According to HSE, tetragonal BaO12P4Tl2 (I-4) has a calculated energy band gap of 5.61 eV. At the HSE level, orthorhombic lithium europium rhodium nitride LiEu2RhN2 (Pmmm) shows a calculated energy band gap of 0.00 eV. At the HSE level, tetragonal rubidium lanthanum titanium oxide RbLaTiO4 (P4/nmm) shows a calculated energy band gap of 4.06 eV. At the HSE level, tetragonal cesium gold bromide Cs2AuBr4 (P4/mmm) shows a calculated energy band gap of 1.40 eV. At the r²SCAN level, monoclinic thallium rhodium fluoride Tl2RhF5 (C2/c) shows a calculated energy band gap of 1.32 eV. At the HSE level, tetragonal FeO8P2Tl (I-4m2) shows a calculated energy band gap of 3.37 eV. According to r²SCAN, monoclinic rubidium mercury zinc fluoride RbHgZnF6 (C2/m) has a calculated energy band gap of 0.00 eV. At the r²SCAN level, Nd3Si2O8Cl (Pnma) (remark: 4f levels left out) shows a calculated energy band gap of 4.88 eV. At the r2SCAN+rVV10 level, monoclinic silver tin telluride Ag2Sn2Te3 (P2_1/c) shows a calculated energy band gap of 0.00 eV. At the HSE level, rhombohedral F6K2RbSb (R3) shows a calculated energy band gap of 5.90 eV. According to r²SCAN, orthorhombic scandium chromium boride ScCr2B4 (Immm) has a calculated energy band gap of 0.00 eV. According to GW (G₀W₀@r2SCAN), CdInAsS (R3m) has a calculated energy band gap of 1.02 eV.